First-principles data

- Mg$_2$SnSiN$_4$ (I-4), +0.8% uniaxial strain along [001]: DFT (PBE) lowest optical phonon at the zone centre (negative if imaginary) 222.7 cm⁻¹, mean electronic relative permittivity 5.303, long-wavelength refractive index (mean over directions) 2.303, birefringence (extraordinary less ordinary index) 0.094
- rhombohedral germanium monotelluride, +1.5% biaxial strain in the (0001) plane: MACE-MPA-0 (machine-learned potential) lowest optical phonon at the zone centre (negative if imaginary) 98.11 cm⁻¹
- CdHgZn2S4 (P3m1): DFT (PBEsol) lowest optical phonon at the zone centre (negative if imaginary) 29.06 cm⁻¹
- HfZrS$_4$ (P-4m2): PET-OMAD-S (machine-learned potential) lowest optical phonon at the zone centre (negative if imaginary) -62.20 cm⁻¹
- Mg$_2$GeSiN$_4$ (Pc): MACE-MPA-0 (machine-learned potential) lowest optical phonon at the zone centre (negative if imaginary) 163.5 cm⁻¹
- HfSSe (P2$_1$/m): r2SCAN+rVV10 lowest optical phonon at the zone centre (negative if imaginary) 59.30 cm⁻¹
- Ba$_2$HgB$_2$O$_6$ (R-3m): SevenNet-l3i5+D3(BJ) (machine-learned potential) lowest optical phonon at the zone centre (negative if imaginary) 71.37 cm⁻¹
- ScGa2AlN4 (P3m1), at 16 GPa: DFT (PBE) lowest optical phonon at the zone centre (negative if imaginary) 85.30 cm⁻¹, mean electronic relative permittivity 5.734
- dhcp aluminum: DFT (PBEsol) lowest optical phonon at the zone centre (negative if imaginary) 84.83 cm⁻¹
- MgSiO$_3$ (magnesium metasilicate) (C2/m), +3% biaxial strain in the (100) plane: rigid-ion Morse (force field) lowest optical phonon at the zone centre (negative if imaginary) 162.9 cm⁻¹
- Ca$_2$SnPbO$_6$ (P4/mmm): MACE-MPA-0 (machine-learned potential) lowest optical phonon at the zone centre (negative if imaginary) -167.4 cm⁻¹
- cubic CsPbF3 (Pm-3m), +2% biaxial strain in the (001) plane, other dimensions held: DFT-LDA lowest optical phonon at the zone centre (negative if imaginary) -69.63 cm⁻¹
- MgO (magnesia) (Fm-3m), +3% biaxial strain in the (001) plane, other dimensions held: DFT (PBE) lowest optical phonon at the zone centre (negative if imaginary) 279.9 cm⁻¹, mean electronic relative permittivity 3.322, long-wavelength refractive index (mean over directions) 1.823, birefringence (extraordinary less ordinary index) -0.022; vs observed: unstrained MgO (Fm-3m): electronic permittivity 3.01 (295 K, from oscillator fit to reflectance, infrared reflectance), refractive index 1.74 (at 589 nm)
- B$_2$NP (P-6m2): rev-vdW-DF2 lowest optical phonon at the zone centre (negative if imaginary) -206.4 cm⁻¹
- MoSSe (P63mc), +1.6% uniaxial strain along [1-100]: DFT-LDA lowest optical phonon at the zone centre (negative if imaginary) 30.88 cm⁻¹
- Nb$_2$O$_5$ (niobium(V) oxide) (Pmmn): DFT (PBEsol) lowest optical phonon at the zone centre (negative if imaginary) 37.41 cm⁻¹
- Cd3ZnS3Se (R3m), +0.8% biaxial strain in the (10-10) plane: Stillinger-Weber (force field) lowest optical phonon at the zone centre (negative if imaginary) 118.8 cm⁻¹
- BaAlGe (P-6m2): PET-MAD-S 1.6 (machine-learned potential) lowest optical phonon at the zone centre (negative if imaginary) 63.87 cm⁻¹
- GeSi3O8 (Immm), -1.5% biaxial strain in the (010) plane: PET-OMat-S (machine-learned potential) lowest optical phonon at the zone centre (negative if imaginary) 175.1 cm⁻¹
- anti-NiAs-type niobium mononitride, -3% biaxial strain in the (10-10) plane, other dimensions held: DFT (PBEsol) lowest optical phonon at the zone centre (negative if imaginary) 195.4 cm⁻¹
- PtBi (P63/mmc), on the lattice of PtSn: DFT (PBE) lowest optical phonon at the zone centre (negative if imaginary) 92.06 cm⁻¹
- CoPtPdNi (Pm): EAM (force field) lowest optical phonon at the zone centre (negative if imaginary) 76.05 cm⁻¹
- BeGa$_2$O$_4$ (P2$_1$/m), +1.2% biaxial strain in the (001) plane: PET-OMat-S+D3(BJ) (machine-learned potential) lowest optical phonon at the zone centre (negative if imaginary) 76.22 cm⁻¹
- NiAs-type scandium monotelluride (P6$_3$/mmc): MACE-MPA-0 (machine-learned potential) lowest optical phonon at the zone centre (negative if imaginary) 110.7 cm⁻¹